Task: estimate the r2SCAN-D4//PBE0-D3(BJ) result for the gas-phase reaction SiCl3(iPr-amd) → SiCl3 + iPr-amd (iPr-amd: N,N'-diisopropylacetamidinato) (remark: not checked against measurements).
Answer: reaction enthalpy for bond cleavage at 298 K 378.0 kJ/mol

Task: estimate the ωB97M(2)//PBE0-D3(BJ) result for the gas-phase reaction TiCp2Me2 → TiCp2Me + Me.
Answer: reaction enthalpy for bond cleavage at 298 K 189.9 kJ/mol

Task: estimate the ωB97M-V//PBE0-D3(BJ) result for the gas-phase reaction SeH(NH2) → SeH + NH2 (remark: not checked against measurements).
Answer: reaction enthalpy for bond cleavage at 298 K 233.3 kJ/mol, ΔrG (298 K, 1 bar) 192 kJ/mol, ΔrG (500 K, 1 bar) 163 kJ/mol and ΔrG (700 K, 1 bar) 134 kJ/mol

Q: What does PBE0-D3(BJ) give for the gas-phase reaction Zr(NH2)3(NMe2) → Zr(NH2)2(NMe2) + NH2 (remark: not checked against measurements)?
A: The reaction enthalpy for bond cleavage at 298 K is 397.8 kJ/mol and the ΔrS(298 K, 1 bar) is 150 J/(mol K).

Task: estimate the r2SCAN-D4//PBE0-D3(BJ) result for the gas-phase reaction Co(thd)3 → Co(thd)2 + thd (thd: 2,2,6,6-tetramethyl-3,5-heptanedionato) (remark: not checked against measurements; the functionals disagree widely).
Answer: reaction enthalpy for bond cleavage at 298 K 282.6 kJ/mol

Task: estimate the ωB97M-V//PBE0-D3(BJ) result for the gas-phase reaction TaF4(OEt) → TaF4 + OEt (remark: not checked against measurements).
Answer: reaction enthalpy for bond cleavage at 298 K 435.4 kJ/mol, ΔrG (298 K, 1 bar) 382 kJ/mol, ΔrG (500 K, 1 bar) 344 kJ/mol and ΔrG (700 K, 1 bar) 305 kJ/mol

Task: estimate the r2SCAN-D4//PBE0-D3(BJ) result for the gas-phase reaction MoO(OEt)4 → MoO(OEt)3 + OEt (remark: not checked against measurements).
Answer: reaction enthalpy for bond cleavage at 298 K 288.0 kJ/mol

Q: What does ωB97M(2)//PBE0-D3(BJ) give for the gas-phase reaction Ru(tBu-amd)2(CO)2 → Ru(tBu-amd)2(CO) + CO (tBu-amd: N,N'-di-tert-butylacetamidinato) (remark: this method missed its lab check)?
A: The reaction enthalpy for bond cleavage at 298 K is 182.1 kJ/mol.

Q: What does ωB97M(2)//PBE0-D3(BJ) give for the gas-phase reaction AlF3(PH3) → AlF3 + PH3 (remark: this method missed its lab check)?
A: The reaction enthalpy for bond cleavage at 298 K is 80.3 kJ/mol.

Q: What does ωB97M-V//PBE0-D3(BJ) give for the gas-phase reaction W(PF3)6 → W(PF3)5 + PF3 (remark: this method missed its lab check)?
A: The reaction enthalpy for bond cleavage at 298 K is 208.2 kJ/mol, the ΔrG (298 K, 1 bar) is 146 kJ/mol, the ΔrG (500 K, 1 bar) is 101 kJ/mol and the ΔrG (700 K, 1 bar) is 57 kJ/mol.

Q: What does ωB97M-V//PBE0-D3(BJ) give for the gas-phase reaction InCl(OiPr)2 → InCl(OiPr) + OiPr (remark: not checked against measurements)?
A: The reaction enthalpy for bond cleavage at 298 K is 296.4 kJ/mol, the ΔrG (298 K, 1 bar) is 238 kJ/mol, the ΔrG (500 K, 1 bar) is 196 kJ/mol and the ΔrG (700 K, 1 bar) is 154 kJ/mol.

Task: estimate the ωB97M-V//PBE0-D3(BJ) result for the gas-phase reaction GeH3(tBu) → GeH3 + tBu.
Answer: reaction enthalpy for bond cleavage at 298 K 287.4 kJ/mol, ΔrG (298 K, 1 bar) 231 kJ/mol, ΔrG (500 K, 1 bar) 193 kJ/mol and ΔrG (700 K, 1 bar) 156 kJ/mol